Ca0.5Pb0.5TiO3/KTaO3 on SrTiO3(001) | a dielectric-dependent hybrid + SOC (remark: this method failed a lab check: barrier for electrons) | conduction band discontinuity ΔEc (positive if higher in KTaO3) -0.039 eV
SiO2/Si(001) abrupt interface with N substituted for Si, 0.84×10¹⁴ atoms/cm² | r2SCAN meta-GGA (remark: another sort of site lies lower; an idealized interface; this method failed its lab check) | energy of segregation from the silicon interior to the interface -1.27 eV | dopant-induced potential step at the SiO2/Si interface (positive when SiO2 bands rise relative to Si) -0.04 eV
strontium (111) on aluminium diboride-type scandium diboride (10−11) | r2SCAN+rVV10 | reversible work per unit area to separate the interface into two free surfaces 1.66 J/m² | interfacial work of adhesion (bounded above by 2γ of the metal) 0.86 J/m² | Young contact angle θY 0 ° | interface distance d_int 2.46 Å
R-3m As(0001) on P-4m2 HgCdTe2(001) [zincblende (100)] | r2SCAN+rVV10 | shortest interfacial contact distance 3.07 Å | interface dipole 0.04 eV
a-HfO2 with a crystalline AlMo overlayer, interfacial oxygen 7 nm⁻² | r2SCAN meta-GGA (remark: a learned potential made the glass) | Φm,vac (separated metal slab) 4.759 eV | unrelaxed interfacial separation energy per unit area 2.793 J/m²
Pt substituting for Co at the type-B CoSi2(111)/Si(111) interface, 1.95×10¹⁴ atoms/cm² | r2SCAN meta-GGA (remark: an idealized interface; this method failed its lab check) | electron Schottky barrier height 0.42 eV | hole barrier height 0.36 eV
NiGe(101)/Ge(111), F interstitial at the interface, 1.79×10¹⁴ atoms/cm² | HSE06 hybrid DFT (remark: another sort of site lies lower; a coarse k-mesh; an idealized interface; the same calculation in r2SCAN failed its lab check) | ΔΦBn (doped − undoped) 0.17 eV
anti-ThCr2Si2-type Gd2BiO2 (101) grown on orthorhombic BaPdS2 (010) | r2SCAN+rVV10 (remark: this method failed a lab check: work of separation) | work per unit area to separate the interface into two free surfaces 1.31 J/m²
I-42d AgGaTe2(101) on P63mc ZnO(11-20) | r2SCAN+rVV10 | work per unit area to separate the interface into two free surfaces 0.64 J/m² | shortest interfacial contact distance 1.92 Å | interface dipole -0.38 eV
In0.5625Ga0.4375P/In0.4375Al0.5625As on InP(001) | HSE06 + SOC | conduction band discontinuity ΔEc (positive if higher in In0.4375Al0.5625As) 0.137 eV | valence band discontinuity ΔEv (positive if higher in In0.5625Ga0.4375P) 0.031 eV | computed Eg(In0.5625Ga0.4375P) 1.360 eV | computed Eg(In0.4375Al0.5625As) 1.528 eV
dihafnium silicide/silicon (001), with segregated Mo | r2SCAN with HSE06 band edges (remark: this method failed its lab check) | n-SBH 0.37 eV | p-SBH 0.75 eV
cubic ceria (110) grown on cubic gallium phosphide (110) | r2SCAN+rVV10 | work per unit area to separate the interface into two free surfaces 1.47 J/m² | shortest interfacial contact distance 1.91 Å | interface dipole -2.20 eV
Fm-3m BaF2(111) on P63/mmc BaAgSb(0001) | r2SCAN+rVV10 with HSE06 band edges | valence band discontinuity ΔEv (positive if higher in BaF2) -8.06 eV | conduction band discontinuity ΔEc (positive if higher in BaF2) 0.42 eV
bixbyite dysprosium oxide (110) grown on zinc-blende boron nitride (110) | r2SCAN+rVV10 | work per unit area to separate the interface into two free surfaces 1.84 J/m² | shortest interfacial contact distance 1.48 Å | interface dipole -3.03 eV
Fm-3m K2SnCl6(111) on Pnma TaVO5(010) | r2SCAN+rVV10 | work per unit area to separate the interface into two free surfaces 0.35 J/m² | shortest interfacial contact distance 2.57 Å | interface dipole -1.28 eV
cubic LiZn (100) grown on rhombohedral barium hexafluorosilicate (10-10) | r2SCAN+rVV10 (remark: this method failed a lab check: work of separation) | work per unit area to separate the interface into two free surfaces 0.38 J/m²
F-43m ZnS(100) on Fm-3m BaSe(100) | r2SCAN+rVV10 | work per unit area to separate the interface into two free surfaces 0.72 J/m² | shortest interfacial contact distance 2.42 Å | interface dipole 1.58 eV
hexagonal Ru2B3 (10-10) grown on cubic neodymium monoselenide (100) | r2SCAN+rVV10 | work per unit area to separate the interface into two free surfaces 2.30 J/m² | shortest interfacial contact distance 2.55 Å | CPD 2.47 eV
PtGa2/boron arsenide (001) | r2SCAN meta-GGA | interfacial energy 0.88 J/m²
cubic titanium nitride (100) grown on hexagonal ZrNi3 (10-10) | r2SCAN+rVV10 | work per unit area to separate the interface into two free surfaces 2.57 J/m² | shortest interfacial contact distance 1.92 Å | CPD -2.08 eV
Al0.5625Ga0.4375As0.875Sb0.125/AlAs on GaAs(001) | HSE06 + SOC | conduction band discontinuity ΔEc (positive if higher in AlAs) -0.208 eV | valence band discontinuity ΔEv (positive if higher in Al0.5625Ga0.4375As0.875Sb0.125) 0.519 eV | computed Eg(Al0.5625Ga0.4375As0.875Sb0.125) 1.660 eV | computed Eg(AlAs) 1.971 eV
F-43m InP(110) on I-42d AgInS2(110), fit 2 | r2SCAN+rVV10 with HSE06 band edges (remark: not checked against measurements) | valence band discontinuity ΔEv (positive if higher in InP) 0.44 eV | conduction band discontinuity ΔEc (positive if higher in InP) 0.37 eV
hexagonal hafnium (0001) grown on trigonal nickel ditelluride (0001) | r2SCAN+rVV10 | work per unit area to separate the interface into two free surfaces 2.52 J/m² | shortest interfacial contact distance 2.78 Å | CPD -0.09 eV
tetragonal SrGa4 (112)/cubic cadmium telluride (110) | r2SCAN+rVV10 with HSE06 band edges (remark: this method failed a lab check: a barrier's change between two metals on one substrate) | n-SBH 0.56 eV | p-SBH 0.73 eV